formula; space group; functional; result
Hf3Se2; I4/mmm, No. 139; r2SCAN+rVV10; "crystal density 10.91 g/cm3; energy relative to the most stable decomposition products 39 meV atom⁻¹; cohesive energy Ec 6.18 eV atom⁻¹; DOS at the Fermi level 0.30 per eV per atom"
Ba3Ag4Cd4; Immm, No. 71; r2SCAN; net spin moment 0.0 μ_B/atom
NiAl7W12O48; P1, No. 1; r2SCAN; ΔHf -2.5 eV atom⁻¹
Cd2Si2As3P; C2, No. 5; HSE06; theoretical energy band gap 1.7 eV
Li2GeTeO6; R3, No. 146; r2SCAN; bulk modulus B 92 GPa
ZrCoGa; P-62m, No. 189; r2SCAN; "crystal density 7.86 g/cm3; energy relative to the most stable decomposition products 5 meV atom⁻¹; cohesive energy Ec 4.94 eV atom⁻¹; DOS at the Fermi level 0.60 per eV per atom"
Mg6Cd2O; Fm-3m, No. 225; r2SCAN+rVV10; net spin moment 0.0 μ_B/atom
(11-20) B82-Zr2Al surface; P63/mmc, No. 194; r2SCAN; E_vac − EF 4.1 eV
Cs2Zn3SnP4; Ibam, No. 72; HSE06; theoretical smallest direct gap 1.05 eV
Ta11Rh4; P42/mnm; r2SCAN; "shear modulus 99 GPa; elastic modulus 261 GPa"
MgTe (magnesium telluride); F-43m, No. 216; r2SCAN+rVV10; "elongation of the Wulff shape 1; flatness of the Wulff construction 1; proportion of the equilibrium particle surface occupied by the dominant facet type 99 %; ⟨γ⟩_Wulff 0.472 J m⁻²; formation energy at a particle size of 5 nm -0.899 eV atom⁻¹; sphericity of the Wulff shape 0.91"
Rb3LiNb4(PO4)8; P1, No. 1; HSE06; theoretical energy band gap 4.4 eV